compound	space group	case	functional	remark	result
cubic boron monophosphide	-	silicon in an interstitial position, 1 × 10²⁰ neutral defects per cubic centimeter	r²SCAN + T-matrix and Boltzmann transport	this method missed its lab check	κL (300 K, boundary MFP 20 nm) 24.7 W/(m K); κL (300 K, boundary MFP 100 nm) 50.2 W/(m K); κL (300 K, boundary MFP 1000 nm) 84.4 W/(m K)
Cu	Fm-3m	adsorbed atomic O on the (111) surface, unreconstructed, with the B step (close-packed, with a triangular microfacet), on the vicinal (332) surface with terraces 11.7 Å wide, one O per 7.6 Å of step, with O at the step, in an fcc hollow, bonded to 2 Cu of the step's edge and 1 Cu of the terrace	r²SCAN+rVV10 on rescaled PBEsol geometries	not checked against measurements	relative energy ΔE with respect to the most favorable terrace site -0.29 eV
amorphous InGaZnO4 (cooled at 3 K/ps)	-	Ga atom (bonded to 4 O; 2.14 Å from the defect) at an O vacancy (charge 0; the missing O was bonded to 1 In, 1 Ga and 1 Zn; nearest metals In at 1.7 Å, Zn at 2.0 Å, Ga at 2.1 Å, Zn at 2.8 Å and Ga at 3.1 Å)	DFT-r2SCAN	not checked against measurements; a learned potential made the glass; it may ionize in a larger cell; with the core hole its sign may differ	Ga 1s binding energy shift without final-state effects, relative to the Ga average in the defect-free film 0.22 eV; defect-induced initial-state shift in the Ga 1s binding energy of the same atom 0.02 eV
hydroxylated (0001) surface of α-Al₂O₃ with a bridging OH density of 15.3 nm⁻²	-	C atom (in C4H12NSi; bonded to N and 3 C) of the adsorbed product of the step O-H* + SiH2(NHtBu)2 → O-SiH2(NHtBu)* + tBuNH2, coverage = 0.73/nm2	r²SCAN ΔSCF on r²SCAN+rVV10 geometries	its lab check passed, but had no case like this; the product may have lower forms	C 1s XPS peak position on a binding-energy scale zeroed at the adsorbate-free surface's vacuum level and calibrated with one measured line 290.69 eV
bond scission of adsorbed CH₂C(O)O that gives CHC(O)O* and H* on iridium (211)	-	-	harmonic transition-state theory on rev-vdW-DF2	this method missed its lab check on barriers	base-10 logarithm of the forward reaction rate constant in s⁻¹ at 200 °C 7.9; base-10 logarithm of the forward reaction rate constant in s⁻¹ at 300 °C 8.9; base-10 logarithm of the forward reaction rate constant in s⁻¹ at 400 °C 9.7; 300 °C reverse rate constant per site at unit coverages, log10(k/s⁻¹) 6.4
bare W(110)	-	reaction MoOF4 → MoOF3* + F*, 1.13 nm² cell, gas at 10 Pa	transition-state theory on optB88-vdW//r²SCAN+rVV10	r2SCAN+rVV10 missed its lab check on sticking probabilities; a lower path may exist; other bonds change too; the adsorbed molecule has a nearly broken bond; with estimated vibrations	base-10 logarithm of the unimolecular rate constant from the adsorbed state in s⁻¹ at 250 °C 11.6
amorphous In-Ga-Zn oxide (In:Ga:Zn = 2:1:2)	-	O atom (bonded to 3 In and 1 Ga; 3.16 Å from the defect) at an O vacancy holding one H (charge -1; as H on metal; the missing O was bonded to 3 In and 1 Ga; nearest metals Ga at 1.6 Å, In at 2.2 Å, In at 2.4 Å, In at 2.5 Å and Ga at 3.4 Å)	HSE06 on r²SCAN geometries	such values missed their lab check; a learned potential made the glass; it may ionize in a larger cell; metals trap two of the electrons, and in HSE06 such forms are almost never as stable as charge +1; includes a lasting rearrangement of the glass	NQCC C_Q for ¹⁷O -2.58 MHz
wurtzite-type GaN with zinc substituted on 8.33% and niobium on 4.17% of the cation sites	-	single-domain, fully relaxed Ga₄₂Zn₄Nb₂N₄₈ supercell, one special quasi-random structure	DFT-PBEsol	not checked against measurements	e33 0.83 C/m2; e31 -0.41 C/m2; e15 -0.27 C/m2; piezoelectric modulus e31,f of a laterally clamped film -0.65 C/m2